Simulation summary

Calculations on an F atom (bonded to 2 Hf of the surface) of reacted hexafluorobutadiene (split into C4F5 (on O) and F (on Hf)) on aminated m-HfO₂(001) with 3.8 bridging NH₂/nm² and 3.8 bridging OH/nm² (surface coverage 0.95 nm⁻²) with PBEsol ΔSCF on r²SCAN+rVV10 geometries (remark: its lab check passed, but had no case like this; the surface is metastable, as it has a lower form; other products may be lower) yield a binding energy Eb of the fluorine 1s level with respect to the vacuum level of the surface without adsorbates (calibrated to one measured line) of 689.40 eV.